Hf-doped rutile TiO2 (1 Hf replacing Ti in 8 formula units), (101) film clamped to the lattice of RuO2, space group P-1, the ideal rutile cell's axes, single domain at 0 K and fixed strain by PBEsol (remark: the same calculation in r2SCAN+rVV10 missed its lab check; for one orientation of the dopants; undoped rutile TiO2 comes out much too soft) -> ΔD/(ε0 ΔE) normal to the film between E = ±1 MV/cm 299, field-induced polarization perpendicular to the film at 1 MV/cm 26.41 μC cm⁻², capacitive energy density at 1 MV/cm (E ⊥ film plane) 8.09 J/cm³
rutile-type TiO2, (101) film at -1% biaxial strain, space group P21/c, the ideal rutile cell's axes, single domain at 0 K and fixed strain by r2SCAN+rVV10 with PBEsol's Born charges and ε∞ (remark: this method missed its lab check; undoped rutile TiO2 comes out much too soft) -> ΔD/(ε0 ΔE) normal to the film between E = ±1 MV/cm 252, field-induced polarization perpendicular to the film at 1 MV/cm 22.20 μC cm⁻², capacitive energy density at 1 MV/cm (E ⊥ film plane) 9.82 J/cm³
perovskite CaZrO3, (001) film at -3% biaxial strain, space group P21/m, pseudocubic axes a ≤ b, single domain at 0 K and fixed strain by PBEsol (remark: not checked against measurements) -> ΔD/(ε0 ΔE) normal to the film between E = ±1 MV/cm 48.1, field-induced polarization perpendicular to the film at 1 MV/cm 4.17 μC cm⁻², capacitive energy density at 1 MV/cm (E ⊥ film plane) 2.04 J/cm³
oxygen-deficient Al-doped rutile TiO2 (2 Ti-site Al and 1 O vacancy in 16 f.u.), lowest arrangement found, (110) film at -2% biaxial strain, space group Fmm2, the ideal rutile cell's axes a ≤ b, single domain at 0 K and fixed strain by LDA (remark: the same calculation in r2SCAN+rVV10 missed its lab check; the rutile cell can't hold a distortion that may lower it; for one orientation of the dopants; the field probably drives it into or near another form; the cell is polar, so this may be a frozen ferroelectric's response; undoped rutile TiO2 comes out much too soft) -> ΔD/(ε0 ΔE) normal to the film between E = ±1 MV/cm 163, P_ind normal to the film (E = 1 MV/cm, stiffer sense) 4.10 μC cm⁻², dielectric energy storage density under 1 MV/cm perpendicular to the film for the stiffer field sign 1.92 J/cm³
perovskite (SrTiO3)_4 containing 1 Sr-site La and 1 Ti-site Al, lowest arrangement found, (111) film at -2% biaxial strain, space group P1, pseudocubic axes a ≤ b ≤ c, single domain at 0 K and fixed strain by PBEsol (remark: the same calculation in r2SCAN+rVV10 missed its lab check; for one orientation of the dopants; the cell is polar, so this may be a frozen ferroelectric's response; omits the quantum motion that keeps real SrTiO3 non-polar) -> ΔD/(ε0 ΔE) normal to the film between E = ±1 MV/cm 77.4, P_ind normal to the film (E = 1 MV/cm, stiffer sense) 6.42 μC cm⁻², dielectric energy storage density under 1 MV/cm perpendicular to the film for the stiffer field sign 3.07 J/cm³
Ruddlesden-Popper Sr5Ti4O13, (001) film at -1% biaxial strain, space group Ccce, the ideal Ruddlesden-Popper cell's axes a ≤ b, single domain at 0 K and fixed strain by PBEsol (remark: the same calculation in r2SCAN+rVV10 missed its lab check) -> ΔD/(ε0 ΔE) normal to the film between E = ±1 MV/cm 61.1, field-induced polarization perpendicular to the film at 1 MV/cm 5.32 μC cm⁻², capacitive energy density at 1 MV/cm (E ⊥ film plane) 2.63 J/cm³
Ruddlesden-Popper phase Ba2TiO4, (001) film at 0% biaxial strain, space group Fmm2, the ideal Ruddlesden-Popper cell's axes a ≤ b, single domain at 0 K and fixed strain by PBEsol (remark: the same calculation in r2SCAN+rVV10 missed its lab check; functionals disagree on whether it's polar; the cell is polar, so this may be a frozen ferroelectric's response) -> ΔD/(ε0 ΔE) normal to the film between E = ±1 MV/cm 21.0, field-induced polarization perpendicular to the film at 1 MV/cm 1.77 μC cm⁻², capacitive energy density at 1 MV/cm (E ⊥ film plane) 0.89 J/cm³
Al/V co-substituted anatase TiO2 with 1 Al and 1 V on the Ti sublattice per 16 f.u., lowest arrangement found, stress-free, space group P1, the ideal anatase cell's axes a ≤ b, single domain at 0 K and fixed strain by PBEsol (remark: the same calculation in r2SCAN+rVV10 missed its lab check; the cell is polar, so this may be a frozen ferroelectric's response) -> large-signal permittivity along a over ±1 MV/cm 54.2, induced polarization P_ind (1 MV/cm, E ∥ a, stiffer sense) 4.54 μC cm⁻², dielectric energy density under 1 MV/cm applied in the less polarizable sense along a 2.25 J/cm³, field-induced polarization along a at 1 MV/cm (softer sense) 4.88 μC cm⁻², a-axis stored energy density U at 1 MV/cm for the softer polarity 2.49 J/cm³